First-principles data

- InBiSb₆Te₁₂ in #6: PBE+D3(BJ) formation energy from the elements -0.15 eV/atom
- ScSiGeNbTe8 in Cm: r2SCAN (remark: doubtful: it includes the strain energy of another functional's geometry) formation energy from the elements -0.41 eV/atom
- CsCl-type iron rhodium: PET-OMat-S (machine-learned potential) formation energy from the elements -0.03 eV/atom
- Cs₂PbSnBr₆ in #225: MS2 (remark: doubtful: it includes the strain energy of another functional's geometry) formation energy from the elements -1.38 eV/atom
- Ge₄Si₃C in #156: PET-OMat-S (machine-learned potential) formation energy from the elements 0.33 eV/atom
- AlInO₃ in #161: LDA formation energy from the elements -2.67 eV/atom
- ordered FeSn₀.₅Ge₀.₅ in #187: PET-OMat-S (machine-learned potential) formation energy from the elements -0.03 eV/atom
- Zn₂Sc₃GaO₈ in #166: MACE-MPA-0+D3(BJ) (machine-learned potential) formation energy from the elements -2.81 eV/atom